near-interfacial V_O defect with one S atom added, a-HfO2 on a-InGaZnO4, 0.0 Å into the a-HfO2 from interface 1 by HISS (remark: one site in one model; a metastable level in HSE06; the passivant doesn't stay bonded at the defect; includes a wider rearrangement of the stack; the same calculation in HSE06 missed its lab check) → (+5/+4) charge transition level above the VBM of amorphous InGaZnO4 2.09 eV
AlN, titanium–zirconium defect pair (Ti_Al–Zr_Al), charge 0, spin 1, about Cs symmetry, nucleus: Ti with 4 N at 1.99 to 2.10 Å, part of the defect and with the most spin by DD-PBE0 on HSE06 geometries (remark: transition-metal guests' couplings missed their lab check; the ground state is unsure; much of the isotropic part may be the PAW potential's error; the orbital term is left out, and may be large) → A_iso(⁴⁷Ti) 16.6 MHz
AlCu3 [No. 59], free-standing 0.98 nm diameter [001] nanowire, 28-atom periodic unit of composition Al7Cu21, a shorter than b by RPBE on rescaled r²SCAN geometries → DOS at EF 0.310 states/(eV atom)
bare monoclinic ZrO2(-111), ordered monolayer of the thiol C11H24OS (R-SH → RS* + H*, R = 11-hydroxyundecyl, H* on a surface anion) by r²SCAN+rVV10 on rev-vdW-DF2 geometries (remark: this kind of calculation missed its lab check; at one density or more, protons moved, so the layer isn't quite the equation's product) → energetically most favourable coverage on a per-molecule basis, of 2.25 and 4.51 2.25 molecules/nm²
CH on Se's site in free-standing monolayer 1T-ZrSe2 by dielectric-dependent range-separated hybrid r²SCAN → stable charge state at midgap Fermi level -1 e, highest accessible stable charge state q 1 e, most negative stable charge state -1 e
SiHCl3 adsorbed on Si-terminated TaSi2(10-12) precovered with 7.9 Br per nm², 1.53 nm² cell by rev-vdW-DF2 (remark: this method missed its lab check on clean surfaces; the surface itself rearranges; the layer has a lower arrangement that the search missed; may include a further rebuilding of the surface) → binding energy to the surface (negative if bound) -0.34 eV
near-interface hydrogen interstitial in SiO2/4H-SiC(11-20), z = 0.1 Å into a-SiO2 (z = 0 at interface 1), nearest bonded atoms 1 C at q = +1 and 2 Si at q = -1 by TASK (remark: one site in one model; its depth differs with its charge; the same calculation in HSE06 missed its lab check) → defect effective U parameter centered on charge state 0 0.47 eV
bixbyite In2O3 [Ia-3], Al on In's site next to N on O's site, charge +2, spin 1/2, on the In site with 6 O at a mean 2.19 Å, about C1 symmetry, nucleus: In with 5 O at 2.10 to 2.17 Å, 3.04 Å from the atom with the most spin by DD-PBE0 on HSE06 geometries → indium-115 quadrupole coupling constant eQV_zz/h 328 MHz, Voronoi spin population of the atom 0.011 electrons